Simulation summary

[B3LYP-D4/C-PCM] second intermediate in the aqueous cleavage of the Zr-N bond of ZrF3-NH2 (a cluster model of the oxidised surface of a nitride of Zr) by HF2⁻, 3 further explicit waters, etchant at 1 mol/L, a path on which the metal first binds the new group; at this point: with the bond whole and a new group other than water on the metal: Zr-N bond distance (bond to the leaving group) = 2.376 Å
[ωB97X-D3(BJ)] the gas-phase reaction Zr(N(CH3)2)4 + C6H5OH → Zr(OC6H5)(N(CH3)2)3 + HN(CH3)2, second reactant: a molecular model of a phenolic hydroxyl; surface modeled: an oxidised carbon mask, or a resist: Zr–N bond distance (reacting bond, first reactant) = 2.05 Å, MBO(Zr–N) for the reacting bond in the first reactant = 0.90, Hirshfeld charge q_Zr in reactant 1 = 0.67 e, H–O interatomic distance for the bond undergoing reaction in the second reactant = 0.96 Å, Mayer's bond order for the reacting hydrogen-oxygen bond in the second-listed reactant = 0.96
[B3LYP-D4/C-PCM] transition state in the aqueous cleavage of the Zr-N bond of ZrF3-NH2 (a cluster model of the oxidised surface of a nitride of Zr) by acid hydrolysis with H3O⁺, 3 further explicit waters, etchant at 1 mol/L, hydrolysis; at this point: Zr-N breaks and H transfer: Zr-N bond distance (bond to the leaving group) = 3.029 Å, imaginary frequency magnitude = 153 cm^-1
[B3LYP-D4/C-PCM] second transition state in the aqueous cleavage of the Zr-N bond of ZrF3-NH2 (a cluster model of the oxidised surface of a nitride of Zr) by F⁻, 3 further explicit waters, etchant at 1 mol/L, a path on which the metal first binds the new group; at this point: Zr-N breaks: Zr-N bond distance (bond to the leaving group) = 2.952 Å, imaginary frequency magnitude = 187 cm^-1